Computed values

formula, space group, system, method, result
SrGaAlSe4, P4/nbm, -, r2SCAN+rVV10, net spin moment 0.00 μB per atom
Pt2Cu, Pnma, "(210) surface, slab: large", r2SCAN, adsorption energy E_ads of H at the r2SCAN level -0.66 eV; adsorption energy of OOH calculated with the r²SCAN functional 3.60 eV; difference in adsorption energy (H minus OOH) at the r2SCAN level -4.26 eV
CdIn4Sb4Se, R3m, -, HSE06+D3, net spin moment 0.00 μB per atom
CdZn2S3, Cmc21, "Va_Cd^0, cadmium-rich environment", r2SCAN+rVV10, defect formation energy 4.38 eV
Ca4ZnO5, R-3m, -, r2SCAN, net spin moment 0.00 μB per atom
Na2ZnPtO4, P2/c, -, HSE06, theoretical bandgap 3.72 eV
K2Ti4O9 (potassium tetratitanate), C2/m, -, HSE06, net spin moment 0.00 μB per atom
ordered Tl3Te1.5S0.5, C2/m, (11-1) surface plane, r2SCAN, surface energy γ 0.16 J/m²
MnCo5, P-3m1, -, r2SCAN, average formation energy E_f for a vacancy set 1.51 eV
V2O3(SO4)2, C2/c, -, r2SCAN, shear modulus 23 GPa; elastic modulus 57 GPa
Ga2GeS, I-42d, (102) surface plane, r2SCAN+rVV10, surface energy γ 0.85 J/m²
FeCrO3, R-3, -, r2SCAN+U, mean atomic volume 9.9 Å^3/atom